gaseous InHBr2, name: dibromohydridoindium / binary-encounter-Bethe (BEB) theory on G0W0 levels//ωB97X-D3(BJ) (remark: not checked against measurements) / total electron-impact ionization cross section at 100 eV: 12.3 Å² / total electron-impact ionization cross section at 200 eV: 9.51 Å² / total electron-impact ionization cross section at 500 eV: 5.56 Å² / total electron-impact ionization cross section at 1000 eV: 3.38 Å²
amorphous In-Ga oxide (In:Ga = 1:1), O atom (bonded to 3 In and 1 Ga; to 2 In and 1 Ga without the defect; 3.14 Å from the defect) at an O vacancy holding two H (charge 0; as two H on metals; the missing O was bonded to 2 In and 2 Ga; nearest metals Ga at 2.2 Å, Ga at 2.2 Å, In at 2.3 Å, In at 2.8 Å and In at 3.4 Å) / r²SCAN (remark: not checked against measurements; a learned potential made the glass; with the core hole its sign may differ) / initial-state chemical shift of the O 1s binding energy from its mean in the defect-free film: 0.06 eV / initial-state O 1s core-level shift (CLS) from the same atom's binding energy in the pristine structure: 0.28 eV
rutile O₂Sn, Ga_Sn / DD-RSH-CAM (remark: the carriers may be the host's own; a charge may not be stable; the host's gap may be too wide; this method missed its lab check) / (1+/0) defect level above the top of the valence band: 1.62 eV / (1+/0) defect level below the bottom of the conduction band: 2.53 eV
α-cristobalite SiO₂(101) surface with 4.9 single silanol groups per nm², band of the symmetric C-H stretch of CH3 bonded to Si (3 modes per cell) at the reacting site before the step O-SiMe3* + BCl3 → O-BCl2* + SiMe3Cl (earlier: SiMe3(NMe2) binds at O-H and loses NMe2 as HNMe2), supercell cross-section 1.6 nm² / rev-vdW-DF2 (remark: not checked against measurements) / IR band intensity per simulation cell (electric field along the surface normal): 2.5 km/mol
bixbyite In2O3 [Ia-3], N on O's site next to W on In's site, charge +2, C1 symmetry, local vibrational mode: the 3rd highest of 6, mostly of atoms other than the defect's N / r²SCAN (remark: may lie within the host's longitudinal optical band) / fraction of the mode's kinetic energy on one O atom 2.65 Å from the defect N atom: 0.21 / fraction of the mode's kinetic energy on one O atom 2.87 Å from the defect N atom: 0.20 / mode KE fraction on one W (1.80 Å from defect N): 0.03 / kinetic energy distribution (KED) fraction for one oxygen atom in the vicinity of the defect: 0.02
RuO2 [P42/mnm], N trapped at a vacancy of Ru / PBEsol on rescaled r2SCAN geometries (remark: not checked against measurements; run without spin, though r2SCAN would give the crystal moments) / log₁₀ c_v for 50% N trapping at 100 °C (c_v in vacancies per host atom): -36.1 / log₁₀ c_v for 50% N trapping at 400 °C (c_v in vacancies per host atom): -19.9 / log₁₀ c_v for 50% N trapping at 800 °C (c_v in vacancies per host atom): -12.3
unpassivated diamond (100) 2×1 with symmetric dimers, Hf atom (bonded to 4 Cl, and to C of the surface) of intact adsorbed HfCl4, coverage 0.99 × 10¹⁴ cm⁻² / r2SCAN+rVV10 (remark: a lower magnetic state wasn't used) / minimum bond distance r_min(Hf–Cl): 2.30 Å / largest bond length d(Hf–Cl): 2.70 Å / Hf(adsorbate)-C(surface) bond distance: 2.33 Å / perpendicular height above the outermost heavy atom of the adsorbate-free substrate: 2.5 Å
interstitial hydrogen in amorphous indium gallium zinc oxide (In:Ga:Zn = 5:1:6), site-averaged value / HSE06 + transition-state theory with r2SCAN prefactors (remark: a learned potential made the glass; not checked against measurements; leaves out hops that are too fast for the theory, which lowers the mean) / common logarithm of the proton jump frequency in s⁻¹ from one O to another over the lowest barrier, charge state +1, at 400 °C: 8.9
adlayer of Cp on Si/Ti-terminated C54-TiSi2(131) (axes a < b < c), cell cross-section 1.84 nm^2 / rev-vdW-DF2 / work function at a coverage of 3.8 per nm²: 3.92 eV / mean net charge per adsorbate from Bader analysis, coverage 3.8 per nm²: -0.58 e / work function at a coverage of 4.3 per nm²: 3.79 eV / mean net charge per adsorbate from Bader analysis, coverage 4.3 per nm²: -0.64 e
4H-SiC [P63mc], P on C's site next to Ti on Si's site, 4H polytype, charge 0, spin 1/2, on the quasi-cubic site of C and the quasi-cubic site of Si, about Cs symmetry, nucleus: Si with 4 C at 1.84 to 1.94 Å, 2.69 Å from the atom with the most spin, mean of 2 alike / HSE06 (remark: not fully relaxed) / ∫(ρ↑ − ρ↓) dV over the atom's Voronoi cell: 0.021 electrons / local s-channel spin population (PAW-sphere projection): 0.002 electrons / p-projected spin magnetization within the atom's PAW sphere: -0.002 electrons / d-orbital spin population in the atom's PAW sphere: 0.009 electrons
Ge(100)-2×1 fully covered by Cl-Ge-Ge-Cl dimers, recoil ejection of GeCl from the surface, group recoil of GeCl at polar 50° from the outward normal, random open azimuth, Ge of the group 2.03 Å below the topmost atom with 3 bonds to surface Ge atoms, 1.28 nm² slab cell, 0 K / r²SCAN (remark: this method missed its lab check on differences between elements' cohesive energies) / energy to remove a neutral GeCl fragment to infinity without any relaxation: 4.82 eV
gas-phase proton-transfer reaction SiCl₂I₂ + HI → SiClI₃ + HCl / transition-state theory with Eckart tunneling on PW6B95-D3(BJ)//ωB97X-D3(BJ) (remark: the same calculation in ωB97M-V missed its lab check on rates) / common logarithm of the high-pressure limiting rate coefficient in cm³ molecule⁻¹ s⁻¹ at 100 °C: -36.6 / common logarithm of the high-pressure limiting rate coefficient in cm³ molecule⁻¹ s⁻¹ at 200 °C: -31.8 / common logarithm of the high-pressure limiting rate coefficient in cm³ molecule⁻¹ s⁻¹ at 300 °C: -28.6 / common logarithm of the high-pressure limiting rate coefficient in cm³ molecule⁻¹ s⁻¹ at 400 °C: -26.3
O vacancy in amorphous In–Ga–O with a cation ratio In:Ga of 1:5, 180-atom supercell, sample 5, E_F at the CBM, referenced to ½O₂ / HSE06 (relaxed in HSE06) (remark: a learned potential made the glass; not checked against measurements) / min. E_f over sites (charge state +2): 3.05 eV
the reaction SiH2Cl2* → SiH2Cl* + Cl* on Si-terminated MnP-type RhSi(011) (axes b < a < c) precovered with 4.4 CH2CHCH2 per nm², 1.58 nm² cell / RPBE//rev-vdW-DF2 (remark: not checked against measurements; the layer rearranges into a higher form than its reference, and a lower one may exist) / reaction energy with each species adsorbed separately: 1.12 eV
rutile O₂Ti, nearest-neighbor F_O–F_O pair, charge +1, spin 1/2, about C1 symmetry, nucleus: O with 3 Ti at 1.90 to 2.03 Å, 2.03 Å from the atom with the most spin / r2SCAN on HSE06 geometries (remark: this charge is never the stable one; in a test radical the isotropic part was over 25% off the all-electron value) / ¹⁷O A_iso: 3.55 MHz / A_dip(¹⁷O) (A∥ = A_iso + 2A_dip): -1.47 MHz
Zn at the Σ9 (114)[1-10] symmetric tilt grain boundary in fcc Ir, substituting for Ir, 3.19 solute atoms per nm² / r2SCAN + Landauer transport (remark: this method missed its lab check on pure metals' clean boundaries; a lower structure may exist; may not be converged) / additional specific resistance due to the solute: 0.101 fΩ m² / specific resistance: 0.651 fΩ m² / R̄: 57.2 % / area-normalised Landauer conductance, G/A: 0.8783 ×10¹⁵ S/m²
an O vacancy near the interface of amorphous Al2O3 on monolayer MoS2, 4.4 Å into the amorphous Al2O3 from interface 1, at a site bonded to 3 Al / TASK (remark: one site in one model; one charge is only metastable; not converged with the cell's size; the same calculation in HSE06 missed its lab check) / ε(+1/0) − E_VBM (monolayer MoS₂): 2.56 eV
dissociation of adsorbed NHN into adsorbed N₂ and H on Rh(100) / harmonic transition-state theory on r2SCAN+rVV10//rev-vdW-DF2 (remark: the same calculation in rev-vdW-DF2 missed its lab check on barriers) / log10 of the rate constant of the forward reaction in s⁻¹ at 200 °C: 6.0 / log10 of the rate constant of the forward reaction in s⁻¹ at 300 °C: 7.3 / log10 of the rate constant of the forward reaction in s⁻¹ at 400 °C: 8.3 / base-10 logarithm of the per-site reverse rate constant in s⁻¹ at 300 °C and unit coverages: 2.1
amorphous Al2O3 between Mo(110) electrodes with 6.2 more O per nm², Mo atom (bonded to 2 O at 2.02 to 2.19 Å and 7 Mo at 2.55 to 3.16 Å; bonded to the added O; in the electrode's outer plane) at interstitial O (1.1 Å outside the electrode's outer plane) in a stack / r2SCAN ΔSCF (remark: atoms' shifts narrowly missed their lab check; one small model of the interface; the stack has a lower, rebuilt form) / ΔE_B(Mo 3d) relative to the same atom in the defect-free system: 0.16 eV
MgO, nearest-neighbor Ti_Mg–Va_O pair, charge +1, spin 1/2, about C2v symmetry, nucleus: O with 5 Mg at 2.11 to 2.12 Å and 1 Ti at 2.13 Å, 2.13 Å from the atom with the most spin / DD-PBE0 on HSE06 geometries / ¹⁷O A_iso: -1.98 MHz / A_dip(¹⁷O) (A∥ = A_iso + 2A_dip): -2.95 MHz / ∫(ρ↑ − ρ↓) dV over the atom's Voronoi cell: 0.023 electrons
bare Mo(110) surface, band of the symmetric N-H stretch of NH2 bonded to Mo and N (one mode per cell) at the reacting site after the step N2H4 → NHNH2* + H* (N2H4 dissociates at a bond to H), supercell cross-section 1.1 nm² / GGA-PBEsol (remark: not checked against measurements; the product may have lower forms) / IR band intensity per simulation cell (electric field along the surface normal): 1.6 km/mol
free-standing ZrO₂ slab (parent phase: polar orthorhombic Pca21, orientation: (011), cation layers: 8), polar axis [001], NH occupying surface O sites at a coverage of 3 per 38 Å² on each face / r2SCAN+rVV10 (remark: not checked against measurements) / cation interlayer relaxation Δd_4,5 vs. bulk (counted from the P+ surface): -1.7 % / cation interlayer relaxation Δd_5,6 vs. bulk (counted from the P+ surface): -1.5 % / cation interlayer relaxation Δd_6,7 vs. bulk (counted from the P+ surface): 7.2 %
a-InGaZnO₄ at a low density of 4.75 g/cm³, O atom (bonded to 2 In, 1 Ga and 1 Zn; to 1 In, 1 Ga and 1 Zn without the defect; 3.09 Å from the defect) at an O vacancy (charge 0; the missing O was bonded to 2 In and 1 Ga; nearest metals Ga at 1.4 Å, In at 2.0 Å, In at 2.0 Å, Ga at 3.1 Å and Zn at 3.1 Å) / r²SCAN (remark: not checked against measurements; a learned potential made the glass; with the core hole its sign may differ) / initial-state chemical shift of the O 1s binding energy from its mean in the defect-free film: -0.37 eV / initial-state O 1s core-level shift (CLS) from the same atom's binding energy in the pristine structure: -0.38 eV
ZrSi2 [Cmcm], dissolved Rh, rich limits set by the pure elements or spontaneous vacancies, ignoring other compounds / r²SCAN (remark: not checked against measurements) / equilibrium interstitial diffusion activation energy Q in the Zr-rich limit, measured from its lowest-energy site: 3.19 eV / equilibrium interstitial diffusion activation energy Q in the Si-rich limit, measured from its lowest-energy site: 3.19 eV
the first transition state in the aqueous cleavage of the Si-O bond of Si(OSiH3)2(O⁻)-OSiH3 (a cluster model of SiO2 in an alkali) by OH⁻, 3 further explicit waters, etchant at 1 mol/L, associative path; at this point: Si-O forms and H transfer / ωB97M-V/SMD//B3LYP-D4 (remark: continuum solvation is poor at so high a charge) / Si–O(leaving group) Wiberg bond index: 0.66 / central Si atomic charge (IAO): 1.81 e / leaving O atom charge (IAO): -1.02 e / Wiberg bond order (WBO) of the forming silicon–oxygen bond: 0.27
amorphous Al₂O₃ film on amorphous InGaZnO₄, O vacancy with added S (charge +4; 5.3 Å into the amorphous Al2O3 from the interface; nearest its centre are S at 0.0 Å, O at 1.6 Å and O at 1.6 Å) in a stack / PBEsol on HSE06 geometries (remark: atoms' shifts narrowly missed their lab check; one small model of the interface; includes a wider rearrangement of the stack; atoms move off their sites) / defect-induced O 1s XPS binding energy shift in the initial-state approximation for the one atom of the highest-valued of 3 types located 2.7 Å from the center of the defect: 1.71 eV / defect-induced initial-state ΔE_B(Al 2p) for one atom at a distance of 2.8 Å from the defect center: 1.89 eV / defect-induced initial-state ΔE_B(O 1s) for one atom at a distance of 2.9 Å from the defect center: 1.28 eV / defect-induced initial-state O 1s binding-energy shift for one atom 3.0 Å from the defect center (lower-valued of 2 site types at that distance): 1.19 eV / defect-induced O 1s core-level binding energy shift (initial-state approximation, single atom at 3.0 Å from the defect centre, higher-valued of 2 groups there): 1.50 eV / defect-induced initial-state ΔE_B(Al 2p) for one atom at a distance of 3.0 Å from the defect center: 1.49 eV
MgZn3Se4 [P-43m], vanadium (V, which isn't a vacancy) on Zn's site, an ordered alloy / r2SCAN with HSE06 band edges (remark: this method missed its lab check on levels) / E_ZPL (hole capture, initial charge 0): 1.61 eV / d_FC (hole capture, initial charge state 0): 0.43 eV / mean energy of the phonons coupled to hole capture by a centre of charge 0: 24 meV / lower-bound estimate of the Huang–Rhys parameter S for hole trapping in charge state 0: 18.1 / classical energy barrier for hole capture by multiphonon emission at charge 0: 0.81 eV / emission linewidth at room temperature for hole capture by the 0 charge state: 0.36 eV
perovskite SrZrO3 with 1 Ca for Zr and 1 O vacancy in 8 formula units, lowest arrangement found, stress-free, space group P1 / GGA-PBEsol (remark: not checked against measurements) / theoretical band gap E_g: 2.81 eV
bare Ru(0001) surface, band of the W-F stretch of F bonded to W (one mode per cell) at the reacting site after the step WF4* → WF3* + F* (earlier: WF6 dissociates at its bond to F, then the fragment gives F to the face), supercell cross-section 1.0 nm² / rev-vdW-DF2 (remark: such values missed their lab check in r2SCAN+rVV10; the product may have lower forms) / harmonic wavenumber: 622 cm-1
bare tetragonal SrTiO3(001), SrO-ended, ordered monolayer of the phosphonic acid C12H27O3P (R-PO(OH)2 → RPO3H* + H*, R = dodecyl, H* on a surface anion) / BEEF-vdW on rev-vdW-DF2 geometries (remark: not checked against measurements; a small difference, which magnifies errors; at one density or more, protons moved, so the layer isn't quite the equation's product; at one density or more, includes a rearrangement of the surface) / reaction energy per additional molecule as coverage goes from 2.20 to 3.30 nm⁻² (negative if favourable): -3.5 eV / reaction energy per additional molecule as coverage goes from 3.30 to 4.95 nm⁻² (negative if favourable): -1.6 eV
reaction Co(tmeda)Cl2* → Co(CH3N(CH2)CH2CH2N(CH3)CH3)Cl2* + H* on Si-terminated CoSi2(111) precovered with 8.1 Cl per nm², 1.49 nm² cell, tmeda: tetramethylethylenediamine / r2SCAN+rVV10//rev-vdW-DF2 (remark: the same calculation in rev-vdW-DF2 missed its lab check on clean surfaces' barriers; the barrier may be far too high, as the path may not begin at the reactant's lowest pose; the surface itself rearranges) / transition-state level on the energy profile, with the gas-phase reactant as zero: 1.92 eV
pristine Al(111), intact adsorbed N2O, coverage 0.91 × 10¹⁴ cm⁻² / r2SCAN on r2SCAN+rVV10 geometries (remark: at best metastable, as a reacted form is lower) / work function with the adsorbate present: 4.51 eV